Task: estimate the HSE06 on r2SCAN geometries result for a Ga atom (neighbours O at 1.84, 1.84 and 1.89 Å; H at 1.60 Å; nearest metal Ga at 3.07 Å; 1.6 Å from the defect) at an O vacancy holding one H (charge 0; as H on metal; the missing O was bonded to 1 In, 1 Ga and 1 Zn; nearest metals Ga at 1.7 Å, Zn at 2.2 Å, In at 2.3 Å, Ga at 2.8 Å and Ga at 3.3 Å) in InGaZnO4 (amorphous, low density, 5.53 g/cm³) (remark: a learned potential made the glass; it may ionize in a larger cell; this form is never the stable one in HSE06).
Answer: s-channel spin population in the atom's projector augmented-wave sphere 0.015 electrons, l = 1 projected spin population in the atom's PAW augmentation sphere 0.020 electrons and spin-up minus spin-down d occupation in the atom's PAW sphere 0.002 electrons

Q: What does HSE06 ΔSCF give for a Zr atom (bonded to 6 O at 1.96 to 2.43 Å; 2.6 Å from the defect's centre; 1.5 Å into the orthorhombic Hf0.5Zr0.5O2 from the interface) at an O vacancy with added 2 H (charge +4; 0.4 Å into the amorphous SiO2 from the interface) in a stack of orthorhombic Hf0.5Zr0.5O2(100) on amorphous SiO2 (remark: atoms' shifts narrowly missed their lab check; one small model of the interface; the alloy is an ordered stand-in; the passivant doesn't stay bonded at the defect)?
A: The Zr 3d chemical shift relative to the same atom in the absence of the defect is 1.35 eV.

Q: What does rev-vdW-DF2 give for the reaction Co(tmeda)Cl2(g) + 4/7 N2O(g) → Co(s) + 6/7 tmeda(g) + 2/7 HCN(g) + 4/7 CO(g) + 4/7 N2(g) + 2 HCl(g) (tmeda: tetramethylethylenediamine) (remark: this method missed its lab check, putting depositions too far uphill)?
A: The ZPE-uncorrected reaction energy (electronic energies only) is 0.72 eV, the Gibbs reaction energy at 200 °C, all gases at 1 bar each is -1.52 eV, the Gibbs reaction energy at 300 °C, all gases at 1 bar each is -1.91 eV and the Gibbs reaction energy at 400 °C, all gases at 1 bar each is -2.30 eV.

Q: What does HSE give for migration of the N_O–Va_O pair in cubic MgO [Fm-3m, No. 225] (path: the lowest for long-range travel, charge -1) (remark: a rival form or path lies close; not checked against measurements)?
A: The pressure derivative of the migration barrier, dE_m/dP is 9.1 Å^3, the strain derivative of the migration barrier for biaxial strain in the (001) plane (tensile positive), minimum over orientations is -231 meV/%, the strain derivative of the migration barrier for biaxial strain in the (001) plane (tensile positive), maximum over orientations is -79 meV/%, the lower limit over orientations of the slope of hopping barrier versus tensile strain, uniaxial loading along [110] is -205 meV/% and the max. dE_m/dε over orientations (uniaxial stress ∥ [110], tensile ε > 0) is -15 meV/%.

Task: estimate the HSE06 on r2SCAN geometries result for a Zn atom (bonded to 4 O; 3.93 Å from the defect) at an O vacancy holding two H (charge +2; as one H on metal and a hydroxyl; the missing O was bonded to 2 In and 2 Zn; nearest metals Zn at 1.9 Å, Zn at 1.9 Å, In at 2.6 Å, In at 2.9 Å and Zn at 3.3 Å) in non-crystalline In-Zn oxide of metal composition In:Zn = 1:5 (remark: such values missed their lab check; a learned potential made the glass).
Answer: ⁶⁷Zn quadrupolar coupling constant C_Q -7.8 MHz

Q: What does r2SCAN+rVV10 give for CH4 adsorbed on the clean adatom–rest-atom reconstructed Ge(111)-(2×2) surface (adsorbed without dissociation, 0.60/nm²)?
A: The adsorbate net charge from Bader analysis is -0.02 e and the ΔE_vac on adsorption is -0.03 eV.

Task: estimate the r2SCAN+rVV10//rev-vdW-DF2 result for the elementary step SiClI3* → SiClI2* + I* at the Co/Si-terminated (110) surface of CoSi2 (remark: the same calculation in rev-vdW-DF2 missed its lab check).
Answer: energy barrier for the surface reaction from the adsorbed initial state 0.20 eV and transition-state energy referenced to the vapour-phase reactant -1.04 eV

Task: estimate the DD-PBE0 on HSE06 geometries result for a pair made of Zr replacing Hf and N replacing O in orthorhombic HfO2 [Pca2_1, No. 29] (charge 0, spin 1/2, on the O site with 3 Hf at a mean 2.10 Å, about C1 symmetry, nucleus: Zr with 6 O at 2.04 to 2.24 Å and 1 N at 2.19 Å, part of the defect, 2.19 Å from the atom with the most spin) (remark: the isotropic part is numerically unsure by about 3 MHz; the electron may be partly the host's own; the isotropic part lacks core polarization).
Answer: ⁹¹Zr Fermi contact term A_iso 8.52 MHz